First-principles data

Q: What does N12-SX give for monoclinic Ba4PbAt4 (C2/m)?
A: The calculated minimum vertical band gap is 0.776 eV.

Task: estimate the DFT (r2SCAN) result for the (11-20) hexagonal LiBaP surface (P63/mmc) (d_slab = 6.7 Å).
Answer: calculated VBM–CBM gap 0.6 eV

Q: What does DFT-PBEsol give for rhombohedral Ga5Al3N4P4 (R3m)?
A: The calculated E_gap (HOMO-LUMO) is 0.000 eV.

Q: What does SOGGA give for In6AlGa3P10 (Pm)?
A: The mixing enthalpy with respect to R3m In3Al2P5 and R3m In3Ga2P5 is 0.320 meV/atom.

Q: What does vdW-DF-cx give for Bi substituting for Se (next to 1 Ta and 2 W) in Ta2NbWSe8 (Pmm2) (1 in 16)?
A: The N(E) within ~0.4 eV of EF is 0.594 states/eV per atom.

Q: What does MGGAC give for the (10-10) hexagonal NiZn2Al6 surface (P-62m) (d_slab = 11.9 Å)?
A: The work function Φ is 4.6 eV.

Q: What does MACE-MPA-0 (machine-learned potential) give for trigonal HfZrAsP (P-3m1)?
A: The softest optical mode frequency at q = 0 (negative if unstable) is 80.96 1/cm.

Task: estimate the PET-OMAD-S+D3(BJ) (machine-learned potential) result for the (100) orthorhombic Cd2STe surface (Pmn21) (d_slab = 10.9 Å).
Answer: specific surface energy 0.5 J m⁻²

Q: What does r²SCAN+rVV10 give for magnesium incorporated on the copper sublattice (Mg_Cu) in orthorhombic CaLaCuSe2Te (Cmcm) (site fraction 1/6)?
A: The ΔE_sub is -0.2 eV.

Q: What does DFT (r2SCAN) give for neutral antisite gold on the aluminum sublattice (Au_Al) in trigonal Zr3Pt2AuAl3 (P31m) (54-atom host supercell)?
A: The N(E) within ~0.4 eV of EF is 0.515 states/eV per atom.

Task: estimate the HSEsol result for the (110) tetragonal Ni4Si surface (I4/m) (d_slab = 15.3 Å).
Answer: work function Φ 4.4 eV

Q: What does DFT-PBEsol give for the (111) cubic VCr surface (Fd-3m) (d_slab = 6.6 Å)?
A: The specific surface energy is 3.6 J m⁻².

Task: estimate the optB86b-vdW+U result for Ni substituting for Ge in hexagonal GeSb4Te7 (P-3m1) (1 in 4).
Answer: total spin magnetic moment of the cell 1.999 Bohr magnetons and maximum spin magnetic moment on a single atom 1.408 Bohr magnetons

Task: estimate the optB88-vdW result for phosphorus incorporated on the sulfur sublattice (P_S) (site 1 of 3) in trigonal HfSnS3Te (P3m1) (site fraction 1/12).
Answer: N(E) within ~0.4 eV of EF 0.300 states/eV per atom

Task: estimate the hybrid DFT (HSE06) result for tetragonal Sr2AuAl7 (P4mm).
Answer: N(E) within ~0.4 eV of EF 0.255 states/eV per atom

Q: What does hybrid DFT (HSE06) give for chlorine incorporated on the boron sublattice (Cl_B) in hexagonal iridium monoboride (P-6m2) (site fraction 1/18)?
A: The N(E) within ~0.4 eV of EF is 0.198 states/eV per atom.

Q: What does DFT-PBEsol give for monoclinic KC2N2I (C2/m)?
A: The mean atomic volume is 25 Å³/atom.

Q: What does hybrid DFT (HSE06) give for the (001) black orthorhombic caesium lead triiodide surface (d_slab = 8.8 Å)?
A: The calculated minimum vertical band gap is 3.506 eV.

Task: estimate the DFT (r2SCAN) result for monoclinic Si6CSn3Ge2 (C2).
Answer: N(E) within ~0.4 eV of EF 0.064 states/eV per atom and mixing enthalpy with respect to C2 Si6CGe5 and C2 Si6CSn5 56.87 meV/atom

Q: What does WC give for B substituting for O (next to 1 Ru) in Ba3Ru2BiO9 (P-3m1) (1 in 18) (remark: doubtful: it includes the strain energy of another functional's geometry)?
A: The ΔE_sub is 5.4 eV.

Task: estimate the DFT-PBEsol result for a neutral aluminum vacancy (V_Al) (site 2 of 3) in rhombohedral Ba7Al10 (R-3m) (34-atom supercell, Ba-rich conditions).
Answer: energy of formation 1.0 eV

Q: What does PET-MAD-S 1.6 (machine-learned potential) give for a neutral strontium vacancy (V_Sr) in tetragonal SrCa2Au (P4/mmm) (pure-element reservoirs, 32-atom supercell)?
A: The energy of formation is 0.4 eV.

Q: What does DFT (r2SCAN) give for iron incorporated on the indium sublattice (Fe_In) (site 5 of 8) in monoclinic In8PAs7 (Cm) (site fraction 1/16)?
A: The total spin magnetic moment of the cell is 5 Bohr magnetons and the maximum spin magnetic moment on a single atom is 3.661 Bohr magnetons.

Task: estimate the hybrid DFT (HSE06) result for a (010) film of ytterbium(III) fluoride (ca. 10 Å thick, outermost fluorine exchanged for hydrogen) (remark: doubtful: this k-mesh is coarse for a metal).
Answer: work function Φ 6.8 eV

Q: What does hybrid DFT (HSE06) give for a neutral silver vacancy (V_Ag) (site 3 of 3) in tetragonal Sr2Ag4ZnSn3 (P-4m2) (30-atom host supercell)?
A: The N(E) within ~0.4 eV of EF is 0.384 states/eV per atom.

Task: estimate the DFT-PBEsol result for a (100) film of SrMg2Ag4 (film thickness ~11 Å, plane indexed on the ordered lattice, Au replacing the outermost Ag atoms).
Answer: work function Φ 4.3 eV

Task: estimate the r²SCAN+SOC result for the (10-11) surface of ThCd2 (P6/mmm) (10.6 Å film).
Answer: work function Φ 3.7 eV

Task: estimate the DFT (r2SCAN) result for monoclinic Mg4NiO5 (C2/m).
Answer: mean atomic volume 9 Å³/atom

Q: What does PET-OMat-S (machine-learned potential) give for Zn substituting for Pt in CaPtIn5 (P4/mmm) (1 in 4)?
A: The ΔE_sub is 1.6 eV.

Task: estimate the DFT-PBEsol result for neutral oxygen at an interstitial site (O_i) in trigonal RbPbSbCl6 (P312) (pure-element reservoirs, 27-atom supercell).
Answer: energy of formation 0.3 eV

Task: estimate the hybrid DFT (HSE06) result for the (100) tetragonal NpAsS surface (P4/nmm) (d_slab = 3.8 Å) (remark: doubtful: it includes the strain energy of another functional's geometry).
Answer: specific surface energy 0.6 J m⁻²

Q: What does hybrid DFT (HSE06) give for silver incorporated on the bismuth sublattice (Ag_Bi) in orthorhombic Sc4ZrNi2Bi (Fmmm) (site fraction 1/4)?
A: The N(E) within ~0.4 eV of EF is 0.620 states/eV per atom.